Computed values

| formula | space group | case | functional | remark | result |
|---|---|---|---|---|---|
| monoclinic AgCoAs4 | P2_1/c | - | DFT-PBE | - | density of electronic states g(E) within roughly 0.4 eV on either side of the Fermi level 0.463 states/eV per atom |
| orthorhombic NbB2 (niobium diboride) | Cmmm | - | AM05 | - | density of electronic states g(E) within roughly 0.4 eV on either side of the Fermi level 0.323 states/eV per atom |
| orthorhombic IrCaS3 | Cmcm | - | DFT-r2SCAN | doubtful | density of electronic states g(E) within roughly 0.4 eV on either side of the Fermi level 0.595 states/eV per atom |
| cubic CuIrBeLi | F-43m | - | DFT-r2SCAN | - | density of electronic states g(E) within roughly 0.4 eV on either side of the Fermi level 0.248 states/eV per atom |
| tetragonal Cu5Au2Pd | P4/mmm | - | DFT (LDA) | - | density of electronic states g(E) within roughly 0.4 eV on either side of the Fermi level 0.277 states/eV per atom |
| rhombohedral Zr2Hf2C3N | R-3m | Mo_Hf center, 1 out of 8 | DFT-r2SCAN | - | density of electronic states g(E) within roughly 0.4 eV on either side of the Fermi level 0.228 states/eV per atom |
| δ-WN | P-6m2 | Nb substituting for W, 1 in 18 | DFT (LDA) | - | density of electronic states g(E) within roughly 0.4 eV on either side of the Fermi level 0.510 states/eV per atom |
| monoclinic ordered Sn0.5Ge0.5Se2 | P2/m | - | optB88-vdW | - | density of electronic states g(E) within roughly 0.4 eV on either side of the Fermi level 0.285 states/eV per atom |
| cubic CuIn2 | Fm-3m | - | DFT-PBE | doubtful | density of electronic states g(E) within roughly 0.4 eV on either side of the Fermi level 0.318 states/eV per atom |
| orthorhombic NbTiSi4 | F222 | - | DFT-PBEsol | - | density of electronic states g(E) within roughly 0.4 eV on either side of the Fermi level 0.281 states/eV per atom |
| VHf2NbC4 | Pmmm | N substituting for C (next to 4 Hf and 2 V), 12.5% N | DFT-PBEsol | - | density of electronic states g(E) within roughly 0.4 eV on either side of the Fermi level 0.320 states/eV per atom |
| HfZrGe2S2 | P4mm | neutral Zr vacancy, 24-atom cell | DFT-PBEsol | - | density of electronic states g(E) within roughly 0.4 eV on either side of the Fermi level 0.222 states/eV per atom |
| rhombohedral BiW6Hf6Sb3 | R3 | - | DFT-PBE | - | density of electronic states g(E) within roughly 0.4 eV on either side of the Fermi level 0.577 states/eV per atom; ΔE_mix vs. R32 Hf3W3Sb2 and R32 Hf3W3Bi2 0.648 meV atom⁻¹ |
| rock-salt europium(II) oxide | - | H_i (q = 0) center, periodic cell with 32 atoms | DFT-PBEsol | doubtful | density of electronic states g(E) within roughly 0.4 eV on either side of the Fermi level 0.833 states/eV per atom; spin polarisation of the electronic states near the Fermi level 82.78 % |
| GeSi2C2Sn | P3m1 | P substituting for C (next to 4 Si), 1 in 8 | LAK | - | density of electronic states g(E) within roughly 0.4 eV on either side of the Fermi level 0.091 states/eV per atom |
| B1 hafnium monocarbide | - | v_Hf (q = 0) center, periodic cell with 32 atoms | DFT (LDA) | - | density of electronic states g(E) within roughly 0.4 eV on either side of the Fermi level 0.247 states/eV per atom |